Computed values

TPSS predicts that BaSrHfTiO<sub>6</sub> in No. 216 (remark: doubtful: it includes the strain energy of another functional's geometry) has an energy of mixing from BaSrTi2O6 and BaSrHf2O6 in the Fm-3m structure of 2.473 meV/atom.